Mg2Zn3CdSe4Te2 (Cm) | r2SCAN+rVV10 | energy of mixing from MgZn2Se2Te and MgCd2Se2Te in the P3m1 structure: 2.382 meV/atom